First-principles data

DFT (PBEsol) run on Ga2NP in R3m, substitutional Ge on the P site (Ge(P)), 1 of 7 replaced finished: substitution energy = 1.65 eV
DFT (PBEsol) run on ordered Ta0.25Nb0.75O2 in Cmmm, substitutional N on the O site (N(O)) (site 2 of 3), 1 of 16 replaced (remark: doubtful: it includes the strain energy of another functional's geometry) finished: substitution energy = 2.44 eV
DFT (PBEsol) run on MoTe2, substitutional Bi on the Te site (Bi(Te)) in a sheet, 1 of 24 replaced finished: substitution energy = 1.45 eV
DFT (PBE) run on Cs4AgAu3O4 in Fmm2, substitutional Pb on the Au site (Pb(Au)) (site 1 of 2), 1 of 9 replaced (remark: doubtful: it includes the strain energy of another functional's geometry) finished: substitution energy = 0.82 eV